We ran DFT-r2SCAN on tetragonal ZrNi4Al8 (space group I4/mmm) and found that its bulk modulus B_0 is 147 GPa. When monoclinic Mg2CoTa2O8 (space group C2/c) is calculated with r2SCAN+U, the bulk modulus B_0 is 156 GPa.